{"compound": "CuCrZrS4", "space_group": "#8", "method": "DFT-r2SCAN", "Cu 3d orbital occupancy per atom": 9.7, "centre of gravity of the occupied Cu 3d states with respect to the top of the valence band [eV]": -1.84, "Cr 3d orbital occupancy per atom": 4.7, "centre of gravity of the occupied Cr 3d states with respect to the top of the valence band [eV]": -2.48, "Zr 4d orbital occupancy per atom": 2.6, "S 3p orbital occupancy per atom": 4.7}
{"compound": "CsTl2BrF2", "space_group": "#11", "method": "r2SCAN+rVV10", "Cs 5p orbital occupancy per atom": 5.9, "centre of gravity of the occupied Cs 5p states with respect to the top of the valence band [eV]": -6.45, "Tl 6s orbital occupancy per atom": 1.7, "centre of gravity of the occupied Tl 6s states with respect to the top of the valence band [eV]": -2.98, "Tl 6p orbital occupancy per atom": 0.7, "centre of gravity of the occupied Tl 6p states with respect to the top of the valence band [eV]": -2.41}
{"compound": "YSc4Se6", "space_group": "#63", "method": "DFT-r2SCAN", "Y 4d orbital occupancy per atom": 1.8, "Sc 3d orbital occupancy per atom": 1.9, "Sc 3d-band center vs. E_F (occupied states) [eV]": -3.41, "Se 4p orbital occupancy per atom": 4.7, "Se 4p-band center vs. E_F (occupied states) [eV]": -4.61}
{"compound": "C17H14CuN5S", "space_group": "#2", "method": "r2SCAN+rVV10", "H 1s orbital occupancy per atom": 0.6, "centre of gravity of the occupied H 1s states with respect to the top of the valence band [eV]": -7.40, "S 3p orbital occupancy per atom": 4.4, "centre of gravity of the occupied S 3p states with respect to the top of the valence band [eV]": -3.82}